Computed values

At the DD-r2SCAN level, W on Hf's site next to a vacancy of Hf in monoclinic HfO2 in P21/c (net spin 1 μB at charge +1 and 0 μB at charge 0, in a metastable form at charge 0) (remark: one charge is never the lowest (negative U); the host also self-traps holes; from an extrapolated curve; such barriers missed their lab check, and real ones can be far lower) shows a classical capture barrier from the configuration-coordinate curves (hole capture at charge 0) of 0.07 eV.
At the r²SCAN level, N on O's site in cubic Y2O3 in Ia-3 (net spin 1 μB at charge +4 and 2 μB at charge +3, in a metastable form at charge +3) (remark: it has rearranged away from the named sites; one charge is never the lowest (negative U); a lower electronic state was found; from an extrapolated curve; such barriers missed their lab check, and real ones can be far lower) shows a classical capture barrier from the configuration-coordinate curves (electron capture at charge +4) of 0.70 eV.
According to r²SCAN, Tc on Ti's site in rutile TiO2 in P42/mnm (net spin 1 μB at charge +2 and 2 μB at charge +1) (remark: depends on the cell's size; the host also self-traps holes; from an extrapolated curve; such barriers missed their lab check, and real ones can be far lower) has a classical capture barrier from the configuration-coordinate curves (hole capture at charge +1) of 0.02 eV.
According to r²SCAN, an iron-on-gallium substitution adjacent to a nitrogen interstitial in Ga1 N1 (spin state with total moment 4 μB for defect charge 0 and 3 μB for defect charge -1) (remark: such barriers missed their lab check, and real ones can be far lower) has a classical capture barrier from the configuration-coordinate curves (electron capture at charge 0) of 0.22 eV, a Marcus capture barrier (electron capture at charge 0) of 0.12 eV and a Marcus capture barrier (hole capture at charge -1) of 1.12 eV.
At the DD-r2SCAN level, an aluminum-on-silicon substitution adjacent to a carbon vacancy in 4H-SiC (hk configuration, C(h) and Si(k) sites, total magnetic moment 1 μ_B for q = 0 and 0 μ_B for q = -1) (remark: the spin is unsure; a lower electronic state was found; such barriers missed their lab check, and real ones can be far lower) shows a classical capture barrier from the configuration-coordinate curves (electron capture at charge 0) of 0.12 eV, a Marcus capture barrier (electron capture at charge 0) of 0.04 eV, a classical capture barrier from the configuration-coordinate curves (hole capture at charge -1) of 2.38 eV and a Marcus capture barrier (hole capture at charge -1) of 2.05 eV.
According to r²SCAN, an oxygen vacancy in rutile GeO2 (spin state with total moment 1 μB for defect charge +1 and 0 μB for defect charge 0) (remark: one charge is never the lowest (negative U); such barriers missed their lab check, and real ones can be far lower) has a classical capture barrier from the configuration-coordinate curves (electron capture at charge +1) of 0.00 eV, a Marcus capture barrier (electron capture at charge +1) of 0.01 eV and a Marcus capture barrier (hole capture at charge 0) of 0.04 eV.
At the HSE06 level, ruthenium in an interstitial position in As1 Ga1 (spin state with total moment 1 μB for defect charge +1 and 2 μB for defect charge 0) (remark: from an extrapolated curve; such barriers missed their lab check, and real ones can be far lower) shows a classical capture barrier from the configuration-coordinate curves (hole capture at charge 0) of 0.23 eV.
At the DD-r2SCAN level, a titanium vacancy in tetragonal SrTiO3 (total magnetic moment 1 μB for q = -1 and 0 μB for q = -2, metastable configuration at q = -1) (remark: one charge is never the lowest (negative U); depends on the cell's size; may include a distortion of the host itself; such barriers missed their lab check, and real ones can be far lower) shows a classical capture barrier from the configuration-coordinate curves (electron capture at charge -1) of 0.27 eV.
At the r²SCAN level, Zn on In's site next to a vacancy of In in bixbyite In2O3 in Ia-3 (on the In site with 6 O neighbours at a mean 2.18 Å and the In site with 6 O neighbours at a mean 2.19 Å, net spin 3 μB at charge +1 and 2 μB at charge 0) (remark: the same atoms are lower as another defect; the spin is unsure; from an extrapolated curve; such barriers missed their lab check, and real ones can be far lower) shows a classical capture barrier from the configuration-coordinate curves (electron capture at charge +1) of 0.76 eV.
At the DD-r2SCAN level, N on O's site in monoclinic ZrO2 in P21/c (on the O site with 3 Zr neighbours at a mean 2.09 Å, net spin 0 μB at charge +1 and 1 μB at charge 0) (remark: one charge is never the lowest (negative U); a lower electronic state was found; one vibration describes it poorly; the host also self-traps holes; such barriers missed their lab check, and real ones can be far lower) shows a classical capture barrier from the configuration-coordinate curves (hole capture at charge 0) of 0.06 eV.
At the DD-r2SCAN level, a sulfur-on-oxygen substitution in ordered Hf0.5Zr0.5O2 in #7 (2Hf+1Zr-coordinated O site (mean 2.11 Å), net spin polarization 0 μB in the +4 charge state and 1 μB in the +3 charge state, +4 state taken in its metastable configuration) (remark: it has rearranged away from the named sites; one charge is never the lowest (negative U); the host also self-traps holes; such barriers missed their lab check, and real ones can be far lower) shows a classical capture barrier from the configuration-coordinate curves (hole capture at charge +3) of 0.00 eV and a Marcus capture barrier (hole capture at charge +3) of 0.00 eV.
According to DD-r2SCAN, a germanium-on-silicon substitution adjacent to a germanium-on-silicon substitution in β-Si3N4 (total magnetic moment 1 μB for q = -1 and 0 μB for q = -2, metastable configuration at q = -2) (remark: one charge is never the lowest (negative U); such barriers missed their lab check, and real ones can be far lower) has a classical capture barrier from the configuration-coordinate curves (electron capture at charge -1) of 0.02 eV and a Marcus capture barrier (electron capture at charge -1) of 0.03 eV.
According to r²SCAN, an antimony-on-lanthanum substitution in A-type La2O3 (total magnetic moment 0 μB for q = +2 and 1 μB for q = +1, metastable configuration at q = +2) (remark: one charge is never the lowest (negative U); from an extrapolated curve; such barriers missed their lab check, and real ones can be far lower) has a classical capture barrier from the configuration-coordinate curves (electron capture at charge +2) of 0.42 eV.
According to HISS, a molybdenum-on-gallium substitution in β-Ga2O3 in #12 (Ga site in a shell of 6 O, mean radius 2.00 Å, charge states +3 and +2 with net moments of 0 μB and 1 μB respectively, the +3 state being metastable) (remark: from an extrapolated curve; such barriers missed their lab check, and real ones can be far lower) has a classical capture barrier from the configuration-coordinate curves (electron capture at charge +3) of 1.58 eV.
According to DD-r2SCAN, As on Al's site in alpha-Al2O3 in R-3c (net spin 1 μB at charge -3 and 0 μB at charge -4, in a metastable form at charge -3) (remark: one charge is never the lowest (negative U); an unsure charge correction; the carrier changes its orbital on the way; such barriers missed their lab check, and real ones can be far lower) has a classical capture barrier from the configuration-coordinate curves (electron capture at charge -3) of 0.05 eV and a Marcus capture barrier (electron capture at charge -3) of 0.05 eV.
According to HISS, a substitutional sulfur atom adjacent to fluorine in an interstitial position in Si (spin state with total moment 0 μB for defect charge +1 and 1 μB for defect charge 0) (remark: it has rearranged away from the named sites; such barriers missed their lab check, and real ones can be far lower) has a classical capture barrier from the configuration-coordinate curves (electron capture at charge +1) of 0.02 eV and a Marcus capture barrier (electron capture at charge +1) of 0.01 eV.
According to DD-r2SCAN, a lithium-on-zinc substitution adjacent to a nitrogen-on-oxygen substitution in Ga1 In1 O4 Zn1 in #10 (ordered-cation cell, O site, neighbours 2 Ga + 2 Zn, d_avg = 1.99 Å, M = 1 μB (q = +3), M = 2 μB (q = +2), metastable at q = +2) (remark: one charge is never the lowest (negative U); from an extrapolated curve; such barriers missed their lab check, and real ones can be far lower) has a classical capture barrier from the configuration-coordinate curves (electron capture at charge +3) of 0.02 eV, a Marcus capture barrier (electron capture at charge +3) of 0.03 eV and a Marcus capture barrier (hole capture at charge +2) of 0.41 eV.
According to DD-r2SCAN, hydrogen in an interstitial position in alpha-CaF2 (spin state with total moment 1 μB for defect charge 0 and 0 μB for defect charge -1) (remark: one charge is never the lowest (negative U); such barriers missed their lab check, and real ones can be far lower) has a classical capture barrier from the configuration-coordinate curves (electron capture at charge 0) of 0.72 eV and a Marcus capture barrier (electron capture at charge 0) of 0.68 eV.
At the HSE06 level, a vacancy of As in zinc-blende AlAs in F-43m (net spin 1 μB at charge +2 and 0 μB at charge +1) (remark: one charge is never the lowest (negative U); such barriers missed their lab check, and real ones can be far lower) shows a classical capture barrier from the configuration-coordinate curves (hole capture at charge +1) of 0.10 eV.
According to HSE06, a technetium-on-magnesium substitution in Mg1 O1 (spin state with total moment 3 μB for defect charge +2 and 2 μB for defect charge +1) (remark: the carrier changes its orbital on the way; from an extrapolated curve; such barriers missed their lab check, and real ones can be far lower) has a classical capture barrier from the configuration-coordinate curves (electron capture at charge +2) of 1.27 eV.
At the r²SCAN level, a tin-on-zinc substitution in Se1 Zn1 (spin state with total moment 0 μB for defect charge +2 and 1 μB for defect charge +1) (remark: from an extrapolated curve; such barriers missed their lab check, and real ones can be far lower) shows a classical capture barrier from the configuration-coordinate curves (electron capture at charge +2) of 0.20 eV.
At the HISS level, B on Si's site next to interstitial Cu in alpha-quartz SiO2 in P3221 (net spin 1 μB at charge -1 and 0 μB at charge -2, in a metastable form at charge -2) (remark: one charge is never the lowest (negative U); such barriers missed their lab check, and real ones can be far lower) shows a classical capture barrier from the configuration-coordinate curves (electron capture at charge -1) of 0.00 eV and a Marcus capture barrier (electron capture at charge -1) of 0.00 eV.
According to HSE06, a silver-on-gallium substitution in Ga1 P1 (spin state with total moment 3 μB for defect charge +1 and 2 μB for defect charge 0) (remark: the spin is unsure; such barriers missed their lab check, and real ones can be far lower) has a classical capture barrier from the configuration-coordinate curves (hole capture at charge 0) of 0.03 eV and a Marcus capture barrier (hole capture at charge 0) of 0.03 eV.
According to HISS, Mo on Al's site in wurtzite AlN in P63mc (net spin 2 μB at charge +1 and 1 μB at charge 0) (remark: the spin is unsure; from an extrapolated curve; such barriers missed their lab check, and real ones can be far lower) has a classical capture barrier from the configuration-coordinate curves (electron capture at charge +1) of 0.91 eV.
According to HSE06, a substitutional germanium atom adjacent to a substitutional magnesium atom in diamond (C) (spin state with total moment 0 μB for defect charge 0 and 1 μB for defect charge -1) (remark: it has rearranged away from the named sites; the carrier changes its orbital on the way; from an extrapolated curve; such barriers missed their lab check, and real ones can be far lower) has a classical capture barrier from the configuration-coordinate curves (electron capture at charge 0) of 0.19 eV.
According to DD-r2SCAN, a vacancy of Be in wurtzite BeO in P63mc (net spin 2 μB at charge 0 and 1 μB at charge -1) (remark: from an extrapolated curve; such barriers missed their lab check, and real ones can be far lower) has a classical capture barrier from the configuration-coordinate curves (hole capture at charge -1) of 0.64 eV.
According to HISS, a nitrogen-on-oxygen substitution in O4 Si1 Zr1 in #141 (total magnetic moment 0 μB for q = +5 and 1 μB for q = +4, metastable configuration at q = +4) (remark: it has rearranged away from the named sites; the same atoms are lower as another defect; an unsure charge correction; one vibration describes it poorly; such barriers missed their lab check, and real ones can be far lower) has a classical capture barrier from the configuration-coordinate curves (hole capture at charge +4) of 0.91 eV.
According to DD-r2SCAN, a phosphorus-on-oxygen substitution in O1 Zn1 (spin state with total moment 1 μB for defect charge +2 and 0 μB for defect charge +1) (remark: one charge is never the lowest (negative U); from an extrapolated curve; such barriers missed their lab check, and real ones can be far lower) has a classical capture barrier from the configuration-coordinate curves (hole capture at charge +1) of 0.20 eV.